DFT results

| formula | space group | theory | F K-edge linear dichroism [Mb] | Bethe-Salpeter exciton binding energy Eb of the first F 1s absorption peak [eV] |
|---|---|---|---|---|
| cubic NF₃ | P2₁3 | BSE on r2SCAN | 0.00 | 8.8 |
| monoclinic NOF₃ | P2₁/c | BSE on r2SCAN | 8.31 | 7.1 |